{"compound": "La4C2Br5", "space_group": "Immm", "system": "r2SCAN structure, axes a < b < c", "method": "r²SCAN + Boltzmann transport with a constant mean free path", "remark": "not checked against measurements; without dispersion, so weakly bound layers or chains may lie too far apart", "transverse ordinary magnetoresistance Δρ/ρ0 (three-axis mean, B × mean free path = 100 T·nm) [%]": 0.83, "transverse ordinary magnetoresistance Δρ/ρ0 (three-axis mean, B × mean free path = 1000 T·nm) [%]": 52, "longitudinal orbital MR ratio [ρ(B) − ρ(0)]/ρ(0) at Bℓ = 100 T nm, three-axis mean [%]": 0.35, "longitudinal orbital MR ratio [ρ(B) − ρ(0)]/ρ(0) at Bℓ = 1000 T nm, three-axis mean [%]": 8.9}
{"compound": "zinc blende AlN doped with 8.33% Ga on the cation sites", "system": "stress-free, one quasi-random Al44Ga4N48 cell", "method": "LDA", "unit-cell edge length a [Å]": 4.352}
{"compound": "the aqueous equilibrium [As(OH)2(H2O)]⁺ ⇌ [As(OH)3] + H⁺", "method": "LC-ωPBE-D3(BJ)/SMD//B3LYP-D4 with no outer waters and a literature proton hydration energy", "remark": "the same calculation in ωB97M-V/SMD missed its lab check; the method's mean absolute error on like measurements is 4.1 log units", "pK_a at 25 °C": -8.5}
{"compound": "gaseous ZrCl2(NEt2)⁺", "system": "singlet, rearranged, cation of: dichloro(diethylamido)zirconium", "method": "ωB97X-D3(BJ)", "net Hirshfeld charge on the Zr atom [e]": 0.82, "Hirshfeld partial charge on each chlorine atom [e]": -0.11}
{"compound": "(101)-oriented α-cristobalite SiO2 with a single-silanol surface concentration of 4.9 × 10¹⁴ cm⁻²", "system": "Zr atom (in C8H26N4Zr; bonded to 4 N, and to 2 O of the surface) of reacted Zr(NMe2)4 (turned into C8H26N4Zr (with H2 from the slab, on O)), coverage 0.61 per nm²", "method": "r²SCAN on r²SCAN+rVV10 geometries", "remark": "other products may be lower", "ground-state partial charge on Zr from Bader analysis [e]": 2.50, "final-state partial charge on Zr from Bader analysis, including the charge of the core hole [e]": 2.44, "gain in QTAIM electron population of the adsorbate due to the core hole (exaggerates the charge transfer)": 0.24}
{"compound": "rutile SnO2 (302)[010] symmetric tilt grain boundary", "method": "r2SCAN", "remark": "a lower structure may exist", "shortest O–O interatomic distance [Å]": 2.47, "shortest O-Sn distance [Å]": 1.99, "shortest Sn–Sn interatomic distance [Å]": 3.11}
{"compound": "α-Al2O3", "space_group": "R-3c", "system": "Cd on Al's site, net spin 1 μB at charge 0 and 0 μB at charge -1", "method": "HSE06 + one-dimensional multiphonon theory", "remark": "the carrier changes its orbital on the way; from an extrapolated curve; other routes probably dominate; depends on where the coupling is taken; such values missed their lab check badly, and real capture can be far faster", "hole trapping cross-section at 300 K, direct multiphonon mechanism, trap charge -1 before capture [cm²]": 7.9e-15, "hole trapping cross-section at 150 K, direct multiphonon mechanism, trap charge -1 before capture [cm²]": 1.3e-14, "hole trapping cross-section at 450 K, direct multiphonon mechanism, trap charge -1 before capture [cm²]": 6.4e-15, "Cp (300 K, direct multiphonon capture, defect charge q = -1 before capture) [cm³/s]": 6.3e-08, "activation energy of the hole capture cross section near 300 K for charge state -1 [eV]": -0.02}
{"compound": "Si(100)-(2×1), with one H on each dimer atom", "system": "reaction Si-H* + SiH3(NSi2H6) → Si-SiH3* + disilazane (ligand exchange on a hydrogen-ended surface), 1.18 nm² cell", "method": "transition-state theory on r²SCAN+rVV10", "remark": "not checked against measurements", "log10 of the number of barrier crossings per second per free site from the gas at 1 Torr and 100 °C": -18.1, "log10 of the number of barrier crossings per second per free site from the gas at 1 Torr and 200 °C": -14.3, "log10 of the number of barrier crossings per second per free site from the gas at 1 Torr and 300 °C": -11.7, "log10 of the number of barrier crossings per second per free site from the gas at 1 Torr and 400 °C": -9.9, "lg(k/s⁻¹) for passage over the barrier from the adsorbed state at 100 °C": -11.2, "lg(k/s⁻¹) for passage over the barrier from the adsorbed state at 200 °C": -6.3}
{"compound": "CrB-type niobium monoboride", "space_group": "Cmcm", "method": "RPBE//rev-vdW-DF2", "remark": "not checked against measurements", "E_form [eV atom⁻¹]": -0.80}
{"compound": "InGaZnO4 (amorphous, low density, 5.53 g/cm³)", "system": "O atom (bonded to 1 In and 3 Zn; 2.49 Å from the defect) at interstitial H (charge -1; as H on metal; nearest metals Zn at 1.6 Å, Zn at 1.7 Å, In at 2.3 Å, Ga at 3.3 Å and Zn at 3.5 Å)", "method": "LAK on r²SCAN geometries", "remark": "such values missed their lab check; a learned potential made the glass; usually not the lowest form at this charge", "electric quadrupole coupling constant C_Q of the O-17 nucleus [MHz]": -2.64}
{"compound": "gas-phase dissociation Hf(MeCp)(NMe2)2⁻ → Hf(NMe2)2⁻ + MeCp", "method": "ωB97M-V//ωB97X-D3(BJ)", "remark": "not checked against measurements; more diffuse functions might bind the anion more", "E_diss at 0 K [eV]": 4.22}
{"compound": "Ti(N(CH3)2) adsorbed on Si/Ti-terminated C54-TiSi2(131) (axes a < b < c)", "method": "rev-vdW-DF2", "sum of net atomic Bader charges over the adsorbate [e]": 0.58, "work function change upon adsorption at one adsorbate per 1.11 nm² [eV]": -0.77, "maximum harmonic vibrational wavenumber of the adsorbate [1/cm]": 2978}
{"compound": "the reaction cyclo[CCH(O)CCHCHCH]* → CCHCHCHCCHO* on Mo(111)", "method": "rev-vdW-DF2", "breaking C–C bond length in the transition state [Å]": 2.35, "magnitude of the imaginary frequency at the transition state in the rigid-slab approximation [1/cm]": 64, "net atomic Bader charges summed over the adsorbate in the transition state [e]": -2.16, "zero-point energy contribution to the forward activation barrier [eV]": -0.08}
{"compound": "pristine W(110)", "system": "reaction HfCpCl3 → C5H4Cl3Hf* + H* (by C-H scission; HfCpCl3 = trichloro(cyclopentadienyl)hafnium) at a full inhibitor layer of butanethiol (bound by BuSH → C4H9* + S* + ½ H2; 2.7 per nm²), 1.48 nm² cell", "method": "r²SCAN+rVV10", "remark": "the inhibitors move aside, over an unknown barrier", "Bader charge of the reacting W atom at the transition state [e]": 0.30, "Bader charge of the reacting C atom at the transition state [e]": -0.33, "Bader charge of the reacting H atom at the transition state [e]": -0.11}
{"compound": "NH2- and NH-covered beta-phase Si3N4(0001) (6.0 and 6.0 per nm², respectively)", "system": "surface N atom (bonded to 2 Si, and to Ga of the adsorbate; 1.4 Å below the adsorbate-free surface's top heavy atom) beside the adsorbed product of the step N-GaEt2* + NH3 → N-GaEt(NH2)* + C2H6 (earlier: GaEt3 binds at N-H and loses Et as C2H6), coverage 0.67 per nm²", "method": "PBEsol ΔSCF on r²SCAN+rVV10 geometries", "remark": "its lab check passed, but had no case like this; the product may have lower forms", "BE(N 1s) relative to E_vac of the surface prior to adsorption (single-line experimental calibration) [eV]": 400.31, "N 1s chemical shift referenced to the substrate's own N 1s line [eV]": -0.24}
{"compound": "Al2O3-covered GaN(0001)", "system": "O vacancy (charge 0; 0.8 Å into the amorphous Al2O3 from the interface at the Ga face (0001) of GaN; nearest its centre are Al at 1.5 Å, Ga at 1.6 Å and Al at 2.1 Å) in a stack", "method": "PBEsol on HSE06 geometries", "remark": "atoms' shifts narrowly missed their lab check; one small model of the interface; the glass has partly ordered", "defect-induced Al 2p BE shift in the initial-state approximation (one atom, 1.5 Å from the defect center) [eV]": 0.33, "defect-induced Ga 2p BE shift in the initial-state approximation (one atom, 1.6 Å from the defect center) [eV]": -0.01, "defect-induced Al 2p BE shift in the initial-state approximation (one atom, 2.1 Å from the defect center) [eV]": 0.25, "defect-induced O 1s BE shift in the initial-state approximation (one atom, 2.4 Å from the defect center) [eV]": 0.33, "defect-induced O 1s BE shift in the initial-state approximation (one atom, 2.6 Å from the defect center) [eV]": 0.11, "defect-induced O 1s BE shift in the initial-state approximation (one atom, 2.7 Å from the defect center) [eV]": 0.26}
{"compound": "thermal atomic layer deposition of Ru on Ru(10-11) from Ru(tmm)(CO)3 and H2O, with the metal precursor dosed first", "system": "doses: 10 Pa for 2 s then 100 Pa for 10 s, with 5 s purges, tmm: trimethylenemethane", "method": "a mean-field microkinetic model on RPBE//rev-vdW-DF2 (worse than guessing on published processes)", "remark": "this model missed its lab check; the model has no sink for the precursor's carbon, so any that stays limits growth; no growth of Ru, with solid C favoured; that may be false, as this functional puts deposition too far uphill", "net Ru atom uptake per ALD cycle at 100 °C [atoms/nm²]": 0.00, "net Ru atom uptake per ALD cycle at 200 °C [atoms/nm²]": 0.00, "net Ru atom uptake per ALD cycle at 300 °C [atoms/nm²]": 0.15}
{"compound": "a-In–Ga–Zn–O with cation ratio In:Ga:Zn = 3:2:1", "system": "O atom (bonded to 1 In, 2 Ga and 1 Zn at 1.99 to 2.19 Å), defect-free, quenched sample 2", "method": "r²SCAN with semicore states", "remark": "such values missed their lab check; a learned potential made the glass", "electric quadrupole coupling constant C_Q of the O-17 nucleus [MHz]": 3.46}
{"compound": "isolated neutral Se–Re atom pair", "system": "lowest electronic state found, classical scattering by the repulsive part of the potential, Se striking Re at rest, by laboratory energy", "method": "scalar-relativistic r²SCAN", "remark": "not checked against measurements", "nuclear stopping cross-section Sn(E) at E = 142 eV [eV Å²]": 284, "nuclear stopping cross-section Sn(E) at E = 427 eV [eV Å²]": 552, "nuclear stopping cross-section Sn(E) at E = 1424 eV [eV Å²]": 1040, "nuclear stopping cross-section Sn(E) at E = 4272 eV [eV Å²]": 1740}
{"compound": "clean TiN(100) surface with an adsorbed Ni_2 cluster", "system": "lowest flat-lying form", "method": "r²SCAN+rVV10", "shortest Ni-Ni distance in the cluster [Å]": 2.28, "distance to the nearest surface N atom [Å]": 1.80, "qB(cluster) [e]": -0.33, "net spin magnetisation of the cluster by Hirshfeld partitioning [μB]": 1.0, "cluster–support adhesion energy, E_adh (gas-phase cluster fixed in the adsorbed geometry as reference, positive for binding) [eV]": 4.51}
{"compound": "ScSi", "space_group": "Cmcm", "system": "(131) surface, outer planes as cut: Sc/Sc/Si2/Sc at depths of 0.0/1.4/1.7/2.1 Å, axes: 4.0 × 9.9 × 3.7 Å", "method": "optB88-vdW//rev-vdW-DF2", "remark": "not checked against measurements", "E_surf (at mid-range chemical potentials) [J/m²]": 2.06}
{"compound": "parallel-stacked bilayer MoSe2 at the midpoint of the sliding path from AbA BcB to AbA CaC", "system": "at +4% biaxial strain, sites lettered from the bottom, anions in capitals", "method": "LDA", "remark": "not checked against measurements", "ΔE_tot w.r.t. AbA BcB stacking [meV per unit cell]": 24.92, "vdW gap d_vdW (atomic plane to atomic plane) [Å]": 3.091}
{"compound": "perovskite SrTiO3 with 2 Ta for Ti and 1 Sr vacancy in 4 formula units", "system": "lowest arrangement found, stress-free, space group C2, pseudocubic axes a ≤ b ≤ c, single domain at 0 K and fixed strain", "method": "r²SCAN+rVV10 with PBEsol's Born charges and ε∞", "remark": "this method missed its lab check; a very soft mode makes the permittivity uncertain along one axis; the cell is polar, so this may be a frozen ferroelectric's response; its symmetry isn't settled; omits the quantum motion that keeps real SrTiO3 non-polar", "orientationally averaged static dielectric constant": 261, "zero-frequency relative permittivity along a": 382, "static dielectric tensor component εbb": 184, "zero-frequency relative permittivity for E ∥ c": 216}
{"compound": "gaseous PH(NH2)", "system": "name: amidohydridophosphorus", "method": "ωB97X-D3(BJ)", "remark": "a structure keeps a stray imaginary mode", "vibrational zero-point energy [eV]": 0.904, "highest harmonic frequency ω_max [1/cm]": 3745}
{"compound": "trigonal Te", "space_group": "P3121", "system": "interstitial Si", "method": "r²SCAN+rVV10 with HSE06 band edges", "remark": "a lower state may be missing; a charge may not be stable; a further charge may be stable; this method missed its lab check", "max. stable charge state q [e]": 2}
{"compound": "hydroxylated monoclinic HfO2(001) surface (7.6 bridging OH/nm²)", "system": "Cl atom (in Cl3Hf; bonded to Hf, and to Hf of the surface; accepting an H bond from O) of the adsorbed product of the step O-H* + HfCl4 → O-HfCl3* + HCl, coverage 0.95 per nm²", "method": "PBEsol ΔSCF on r²SCAN+rVV10 geometries", "remark": "not checked against measurements; the product may have lower forms", "ΔEB(Cl 2p3/2) relative to Hf-bonded Cl in HfCl4 gas [eV]": -1.97}
{"compound": "free-standing wurtzite (P6_3mc) AlN(0001) slab with 10 cation layers", "system": "2×2 cell, with 3 × (OH⁻ added on the positive face and H⁺ added on the negative face) per 33 Å² cell", "method": "r²SCAN+rVV10", "remark": "not checked against measurements", "mean bond length of nitrogen with 3 cation neighbours on the negatively polarised face [Å]": 1.81, "mean QTAIM charge of N coordinated by 3 cations at the negative-polarization surface [e]": -2.36, "average cation–NH bond length for 3-fold coordinated NH on the negative polar surface [Å]": 1.90, "⟨q_Bader⟩ for NH coordinated by 3 cations on the negative polar face [e]": -1.63}
{"compound": "wurtzite AlN with Be on 8.33% of the cation sites and Si on 8.33% of the cation sites", "system": "stress-free, one quasi-random Al40Be4Si4N48 cell", "method": "LDA", "stiffened longitudinal acoustic velocity along c [km s⁻¹]": 10.89}
{"compound": "gaseous ZnF⁺", "system": "singlet, cation of: zinc monofluoride", "method": "ωB97X-D3(BJ)", "Zn–F distance [Å]": 1.716}
{"compound": "nitrogen-on-oxygen substitutional defect in amorphous indium-gallium-zinc oxide (In:Ga:Zn molar ratio of 2:1:2)", "system": "at an O site originally bonded to Zn at 2.01 Å, In at 2.08 Å, In at 2.19 Å, In at 2.24 Å", "method": "HSE06 (relaxed in HSE06)", "remark": "a learned potential made the glass; not checked against measurements, and a related check on crystals missed; one site in one model", "reaction energy for filling the oxygen vacancy with ½N2 (charge state 0 → -1, Fermi level at the CBM, negative if favorable) [eV]": 0.24, "reaction energy for filling the oxygen vacancy with ½N2 (charge state +2 → -1, Fermi level at the CBM, negative if favorable) [eV]": -1.12}
{"compound": "HfN", "space_group": "Fm-3m", "system": "Mn on Hf's site, rich limits set by the pure elements or spontaneous vacancies, ignoring other compounds", "method": "PBEsol on r²SCAN geometries", "remark": "not checked against measurements", "solution energy of Mn under Hf-rich conditions, relative to bulk Mn [eV]": 2.79, "solution energy of Mn under N-rich conditions, relative to bulk Mn [eV]": 0.89}
{"compound": "reaction Al(N(CH3)2)(Cp)* → Al(N(CH3)2)* + (Cp)* on Al-terminated RuAl(100)", "method": "optB88-vdW//rev-vdW-DF2", "remark": "this method puts whole depositions too far uphill", "ΔE of reaction with adsorbates at infinite separation [eV]": 0.11}